According to PBEsol, Sr4PdAu3Zn4 intermetallic in Pm has a formation energy of -0.55 eV per atom.